First-principles data

clean Co(0001) surface, surface Co atom (bonded to 9 Co, and to Cl of the adsorbate; 0.1 Å above the adsorbate-free surface's top heavy atom; one of 5 alike) beside the adsorbed product of the step TiCl4 → TiCl3* + Cl*, 1.19 nm⁻² coverage by PBEsol ΔSCF on r2SCAN+rVV10 geometries (remark: its lab check passed, but had no case like this; the product may have lower forms; about the mean of a spin-split line) -> Co 2p3/2 CLS relative to the substrate component -0.21 eV